ZnO (zinc monoxide), Mo replacing Zn, charge +4; r2SCAN (remark: rough, as a distortion around the defect is nearly unstable); stretching force constant between Mo and O (the 4 nearest O) 28.6 eV/Å²